Computed values

Compound; Symmetry; Method; Remark; Result
ordered Ga0.25Al0.75N; Pm; r²SCAN; signs depend on the cell's orientation; "d11 coefficient 4.0 pC/N; d12 coefficient -1.8 pC/N; d13 coefficient -1.8 pC/N; d15 coefficient 0.0 pC/N; d24 coefficient -0.1 pC/N; d26 coefficient -2.8 pC/N"
K3VO8C; Cm; r²SCAN; signs depend on the cell's orientation; "d11 coefficient -2.7 pC/N; d12 coefficient -5.2 pC/N; d13 coefficient 6.0 pC/N; d15 coefficient 7.2 pC/N; d24 coefficient -3.3 pC/N; d26 coefficient -17.8 pC/N"
MgMnO5P; Cc; r2SCAN+U and HSE06; signs depend on the cell's orientation; "d31 coefficient -3.3 pC/N; d32 coefficient 3.4 pC/N; d33 coefficient -4.6 pC/N; d35 coefficient 3.3 pC/N"
silver aluminum sulfide (AgAlS2); Pna2_1; r²SCAN; signs depend on the cell's orientation; "d15 coefficient 9.4 pC/N; d24 coefficient 8.5 pC/N; d31 coefficient 3.7 pC/N; d32 coefficient 2.8 pC/N; d33 coefficient -5.7 pC/N"
Cr4AlAuS8; F-43m; r2SCAN and HSE06; signs depend on the cell's orientation; d14 coefficient -2.0 pC/N
InLa3Se6; Cmc2_1; r2SCAN+rVV10 and r2SCAN; signs depend on the cell's orientation; "d15 coefficient 3.2 pC/N; d24 coefficient 1.1 pC/N; d31 coefficient 0.0 pC/N; d32 coefficient -1.3 pC/N; d33 coefficient 1.0 pC/N"
Au3P11; Cm; r²SCAN; signs depend on the cell's orientation; "d11 coefficient -1.1 pC/N; d12 coefficient 0.8 pC/N; d13 coefficient 0.2 pC/N; d15 coefficient 4.5 pC/N; d24 coefficient -0.1 pC/N; d26 coefficient 0.1 pC/N"
Al2GeO4; Ama2; r²SCAN; signs depend on the cell's orientation; "d15 coefficient 0.7 pC/N; d24 coefficient 18.9 pC/N; d31 coefficient 0.1 pC/N; d32 coefficient 8.3 pC/N; d33 coefficient 2.1 pC/N"
Al(IO3)3; P63; r²SCAN; signs depend on the cell's orientation; "d14 coefficient -1.4 pC/N; d15 coefficient 35.0 pC/N; d31 coefficient -1.9 pC/N; d33 coefficient 35.9 pC/N"
Al3Li4Ge3O12Br sodalite; -; r²SCAN; signs depend on the cell's orientation; d14 coefficient 4.7 pC/N
CaSiN2; I-42d; r²SCAN; signs depend on the cell's orientation; "d14 coefficient 4.1 pC/N; d36 coefficient 51.0 pC/N"
8H-ZnS; P63mc; r²SCAN; signs depend on the cell's orientation; "d15 coefficient -2.7 pC/N; d31 coefficient -0.9 pC/N; d33 coefficient 1.6 pC/N"
ordered RuSe0.5S1.5; P2_1; r²SCAN; signs depend on the cell's orientation; "d14 coefficient 0.1 pC/N; d16 coefficient 0.5 pC/N; d21 coefficient 0.0 pC/N; d22 coefficient -0.3 pC/N; d23 coefficient 0.1 pC/N; d25 coefficient 0.2 pC/N"
TmNiSb; F-43m; r²SCAN; signs depend on the cell's orientation; d14 coefficient 5.2 pC/N
yttrium calcium oxyborate (Ca4YO(BO3)3); Cm; r²SCAN; signs depend on the cell's orientation; "d11 coefficient 1.5 pC/N; d12 coefficient 3.2 pC/N; d13 coefficient -3.3 pC/N; d15 coefficient 5.3 pC/N; d24 coefficient 7.1 pC/N; d26 coefficient 10.3 pC/N"
Ta2Sr6O11; P1; r²SCAN; signs depend on the cell's orientation; "d11 coefficient -1.6 pC/N; d12 coefficient 1.3 pC/N; d13 coefficient 0.4 pC/N; d14 coefficient -0.3 pC/N; d15 coefficient -0.5 pC/N; d16 coefficient -2.3 pC/N"
Zn2BO4H; P2_1; r²SCAN; signs depend on the cell's orientation; "d34 coefficient 2.1 pC/N; d36 coefficient 2.0 pC/N"
BiK3S3; P2_13; r2SCAN+rVV10 and r2SCAN; signs depend on the cell's orientation; d14 coefficient 4.0 pC/N
huntite-type thulium aluminum borate; -; r²SCAN; signs depend on the cell's orientation; "d11 coefficient -5.0 pC/N; d14 coefficient 7.7 pC/N"
Bi6CoO16S2; C2; r2SCAN+U and HSE06; signs depend on the cell's orientation; "d14 coefficient 4.1 pC/N; d16 coefficient 2.5 pC/N; d21 coefficient -3.7 pC/N; d22 coefficient 15.5 pC/N; d23 coefficient 2.9 pC/N; d25 coefficient 6.0 pC/N"
Ga4InAgTe8; C2; r2SCAN+rVV10 and r2SCAN; signs depend on the cell's orientation; "d14 coefficient 0.3 pC/N; d16 coefficient 2.0 pC/N; d21 coefficient 2.5 pC/N; d22 coefficient -1.1 pC/N; d23 coefficient -1.5 pC/N; d25 coefficient 1.0 pC/N"
ZnCu2SiTe2Se2; Fmm2; r²SCAN; signs depend on the cell's orientation; "d15 coefficient 2.2 pC/N; d24 coefficient -1.1 pC/N; d31 coefficient 1.2 pC/N; d32 coefficient -1.2 pC/N; d33 coefficient 0.5 pC/N"
YScO4; Cm; r²SCAN; signs depend on the cell's orientation; "d31 coefficient 2.1 pC/N; d32 coefficient -2.0 pC/N; d33 coefficient 0.2 pC/N; d35 coefficient 1.0 pC/N"
Aurivillius-phase lead bismuth niobate; Cmc2_1; r²SCAN; signs depend on the cell's orientation; "d15 coefficient 46.3 pC/N; d24 coefficient 390 pC/N; d31 coefficient -8.7 pC/N; d32 coefficient 18.2 pC/N; d33 coefficient 42.6 pC/N"
Sr4LaMn5O13; Pm; r2SCAN+U and HSE06; signs depend on the cell's orientation; "d11 coefficient 0.3 pC/N; d12 coefficient -0.6 pC/N; d13 coefficient 0.7 pC/N; d15 coefficient 0.2 pC/N; d24 coefficient 0.8 pC/N; d26 coefficient -0.2 pC/N"
B8O; Cm; r²SCAN; signs depend on the cell's orientation; "d31 coefficient 0.0 pC/N; d32 coefficient 0.0 pC/N; d33 coefficient 0.2 pC/N; d35 coefficient -0.2 pC/N"
V3InO8; P1; r2SCAN+U and HSE06; signs depend on the cell's orientation; "d31 coefficient 3.8 pC/N; d32 coefficient -1.2 pC/N; d33 coefficient -2.8 pC/N; d34 coefficient -3.0 pC/N; d35 coefficient -0.9 pC/N; d36 coefficient -0.4 pC/N"
RuGe4P4; P1; r²SCAN; signs depend on the cell's orientation; "d31 coefficient -0.2 pC/N; d32 coefficient -0.3 pC/N; d33 coefficient 0.8 pC/N; d34 coefficient 0.9 pC/N; d35 coefficient -1.1 pC/N; d36 coefficient 0.7 pC/N"
CaV2O10P2; Fdd2; r2SCAN+U and HSE06; signs depend on the cell's orientation; "d15 coefficient -5.7 pC/N; d24 coefficient -1.0 pC/N; d31 coefficient -5.1 pC/N; d32 coefficient 1.5 pC/N; d33 coefficient 0.5 pC/N"
NiTiP2O8; R3; r2SCAN+U and HSE06; signs depend on the cell's orientation; "d11 coefficient 0.5 pC/N; d14 coefficient -0.1 pC/N; d15 coefficient -2.0 pC/N; d22 coefficient 0.2 pC/N; d31 coefficient 0.1 pC/N; d33 coefficient -1.0 pC/N"
ordered CuGa0.5Al0.5Te2; I-42m; r2SCAN+rVV10 and r2SCAN; signs depend on the cell's orientation; "d14 coefficient 1.9 pC/N; d36 coefficient 2.1 pC/N"
KAsSe2; Cc; r2SCAN+rVV10 and r2SCAN; signs depend on the cell's orientation; "d11 coefficient 6.7 pC/N; d12 coefficient -3.8 pC/N; d13 coefficient 0.9 pC/N; d15 coefficient -6.7 pC/N; d24 coefficient 6.7 pC/N; d26 coefficient 3.6 pC/N"